Calculated properties

compound, symmetry, system, functional, result
WOs3, "P63/mmc, no. 194", -, r2SCAN meta-GGA, nearest-neighbour spacing d(Os–Os) 2.71 Å; shortest W–Os bond length 2.71 Å
Ca3Pd4Sn4, "I-43m, no. 217", Sn-119 Moessbauer spectrometry, r2SCAN meta-GGA, Sn Mössbauer isomer shift with respect to CaSnO3 or SnO2 1.85 mm/s; Sn quadrupole splitting 1.47 mm/s; main component V_zz of the EFG tensor at Sn -17.8 ×10²¹ V/m²; electric field gradient asymmetry η at the tin nucleus 0.00
Mg2SbS, "R-3m, no. 166", -, r2SCAN meta-GGA, ΔE_f -0.9 eV/atom
Ba4AsI2Cl, "P2/m, no. 10", -, r2SCAN+rVV10, N(E_F) 0.46 per eV per atom